Simulation summary

diamond cubic silicon, H$_\text{i}$-Fe$_\text{i}$ pair, charge 0, spin 3/2, about Cs symmetry, nucleus: Si with 1 H at 1.58 Å, 3 Si at 2.32 to 2.39 Å and 1 Fe at 2.39 Å, 2.39 Å from the atom with the most spin | PBEsol on HSE06 geometries (remark: the isotropic part lacks core polarization) | ²⁹Si isotropic hyperfine coupling constant -6.10 MHz | anisotropic ²⁹Si hyperfine constant b (A∥ = a + 2b) -2.10 MHz
4H-silicon carbide, N$_\text{i}$-As$_\text{Si}$ pair, 4H polytype, charge +1, spin 1/2, on the quasi-cubic site of Si, about C1 symmetry, nucleus: Si with 4 C at 1.80 to 1.88 Å, 1.8 Å from the atom with the most spin | hybrid DFT (HSE06) (remark: the isotropic part lacks core polarization) | ²⁹Si isotropic hyperfine coupling constant 31.8 MHz | anisotropic ²⁹Si hyperfine constant b (A∥ = a + 2b) 1.09 MHz
beta-silicon nitride, B$_\text{Si}$-B$_\text{Si}$ pair, charge -1, spin 1/2, about Cs symmetry, nucleus: Si with 4 N at 1.73 to 1.76 Å, 3.28 Å from the atom with the most spin, mean of 4 alike | PBEsol on HSE06 geometries (remark: the isotropic part lacks core polarization) | ²⁹Si isotropic hyperfine coupling constant 3.39 MHz | anisotropic ²⁹Si hyperfine constant b (A∥ = a + 2b) -0.50 MHz